With PBEsol, we obtain for MoP2 (C2/m, #12) an elastic Debye temperature θD of 618.4 K.
With PBEsol, we obtain for Ba4Cd2BiAsSb2 (Pm, #6) (remark: doubtful: the gap is so narrow that the bands may be inverted) a directionally averaged hole effective mass (harmonic mean) of 0.249 m₀.